DFT results

Calculations on chalcopyrite Sb2SnZn(110) surface (4.4 Å thick layer) with LDA yield an E_surf of 0.55 J m⁻². Calculations on the (001) surface of CuAl4 [Immm] (21.1 Å film) with RPBE+D3 (remark: doubtful: it includes the strain energy of another functional's geometry) yield an E_surf of 1.17 J m⁻². With rVV10, we obtain for BrClCuLi(11-20) surface [P3m1, No. 156] (15.5 Å thick layer) (remark: doubtful: it includes the strain energy of another functional's geometry) an E_surf of 0.22 J m⁻². Calculations on the (10-10) surface of 4H-ZnS [P63mc] (6.7 Å film) with PBEsol+D3 (remark: doubtful: it includes the strain energy of another functional's geometry) yield an E_surf of 0.85 J m⁻². Calculations on PbSSeSn(11-20) surface [R3m, No. 160] (4.2 Å thick layer) with revTPSS (remark: doubtful: it includes the strain energy of another functional's geometry) yield an E_surf of 0.18 J m⁻². Calculations on Hf5N6Zr(100) surface [C2/m, No. 12] (6.8 Å thick layer) with rev-vdW-DF2 (remark: doubtful: it includes the strain energy of another functional's geometry) yield an E_surf of 1.91 J m⁻². With r²SCAN, we obtain for HfO4V(001) surface [P21/c, No. 14] (5.1 Å thick layer) (remark: doubtful: it includes the strain energy of another functional's geometry) an E_surf of 1.08 J m⁻². Calculations on Al4Eu(100) surface [I4/mmm, No. 139] (4.3 Å thick layer) with LDA (remark: doubtful: it includes the strain energy of another functional's geometry) yield an E_surf of 1.15 J m⁻². Calculations on t-Te(0001) surface (8.0 Å thick layer) with LAK (remark: doubtful: it includes the strain energy of another functional's geometry) yield an E_surf of 0.58 J m⁻². Calculations on AsIn3Sb2(010) surface [Imm2, No. 44] (13.5 Å thick layer) with PBE yield an E_surf of 0.35 J m⁻². Calculations on Al5As3P2(11-20) surface [R3m, No. 160] (4.0 Å thick layer) with rSCAN (remark: doubtful: it includes the strain energy of another functional's geometry) yield an E_surf of 0.71 J m⁻². Calculations on α-Fe(001) surface (18.5 Å thick layer) with PET-OMat-S (machine-learned potential) yield an E_surf of 2.67 J m⁻². Experiment gives Fe (Im-3m) a mean surface energy of 1.95 J/m² (in ultra high vacuum or helium). Calculations on the (010) surface of SnSiO4 [Cmmm] (16.3 Å film) with rigid-ion Morse (force field) yield an E_surf of 1.97 J m⁻². With PW91, we obtain for CGeNbSi(11-20) surface [P3m1, No. 156] (7.3 Å thick layer) (remark: doubtful: it includes the strain energy of another functional's geometry) an E_surf of 0.96 J m⁻². Calculations on η-AuSn4(001) surface [Ccce, No. 68] (13.1 Å thick layer) with MACE-MPA-0 (machine-learned potential) yield an E_surf of 0.38 J m⁻². With PET-OMat-S (machine-learned potential), we obtain for N2TiZr(11-20) surface [R-3m, No. 166] (9.3 Å thick layer) an E_surf of 2.34 J m⁻². Calculations on La3Pb7(100) surface [Cmmm, No. 65] (9.5 Å thick layer) with LDA yield an E_surf of 0.83 J m⁻². Calculations on cotunnite-type H2Sr(001) surface (10.8 Å thick layer) with optB88-vdW (remark: doubtful: it includes the strain energy of another functional's geometry) yield an E_surf of 0.72 J m⁻². Calculations on the (010) surface of Nb2AsP [Pc] (14.5 Å film) with PBEsol (remark: doubtful: it includes the strain energy of another functional's geometry) yield an E_surf of 2.18 J m⁻². Calculations on C2MoTi(11-20) surface [P-6m2, No. 187] (5.4 Å thick layer) with r²SCAN (remark: doubtful: the cells may differ in a second way, such as a distortion that only some of them made, so their differences needn't come from the stated change) yield an E_surf of 2.38 J m⁻². Calculations on the (100) surface of stishovite (SiO2) [P42/mnm] (6.4 Å film) with LDA yield an E_surf of 1.74 J m⁻². Experiment gives SiO2 (amorphous) a mean surface energy of 0.26 J/m² (296 K, total surface energy, anhydrous, heat of solution). Calculations on the (11-20) surface of GaAlP2 [P3m1] (11.5 Å film) with SCAN (remark: doubtful: it includes the strain energy of another functional's geometry) yield an E_surf of 0.91 J m⁻². With PBE, we obtain for C3HfTa2(001) surface [Immm, No. 71] (19.2 Å thick layer) an E_surf of 3.60 J m⁻². With PBE, we obtain for N2SiZn(11-20) surface [P3m1, No. 156] (4.6 Å thick layer) (remark: doubtful: it includes the strain energy of another functional's geometry) an E_surf of 1.23 J m⁻². Calculations on Co2NiSi6(11-20) surface [P-3m1, No. 164] (5.6 Å thick layer) with r²SCAN yield an E_surf of 1.86 J m⁻². With WC, we obtain for Ca2N(11-20) surface [R-3m, No. 166] (3.6 Å thick layer) (remark: doubtful: it includes the strain energy of another functional's geometry) an E_surf of 0.82 J m⁻². With LDA, we obtain for InN4ScY2(11-20) surface [R-3m, No. 166] (6.7 Å thick layer) an E_surf of 2.22 J m⁻². With CHGNet 0.3.0 (machine-learned potential), we obtain for zinc blende AlN(110) surface (20.1 Å thick layer) an E_surf of 1.64 J m⁻². Calculations on FePd(10-10) surface [P63/mmc, No. 194] (4.6 Å thick layer) with MACE-MPA-0 (machine-learned potential) yield an E_surf of 1.44 J m⁻². With SCAN, we obtain for H6Mg2Os(111) surface [Fm-3m, No. 225] (3.8 Å thick layer) (remark: doubtful: it includes the strain energy of another functional's geometry) an E_surf of 0.52 J m⁻². Calculations on MoNbW(001) surface [Cmcm, No. 63] (6.8 Å thick layer) with PET-OMat-S (machine-learned potential) yield an E_surf of 2.80 J m⁻². Calculations on CoIrSi2(001) surface [P21, No. 4] (9.2 Å thick layer) with MACE-MPA-0 (machine-learned potential) yield an E_surf of 1.71 J m⁻².